First-principles data

nitrided SiO2 on 4H-SiC(11-20), C atom (bonded to 4 Si at 1.86 to 1.93 Å; 3.7 Å from the defect's centre; 3.8 Å into the 4H-SiC from the interface) at interstitial H (charge -1; 6.8 Å into the 4H-SiC from the interface) in a stack by HSE (remark: one small model of the interface) -> intrinsic-atomic-orbital (IAO) charge of C (ground state) -1.08 e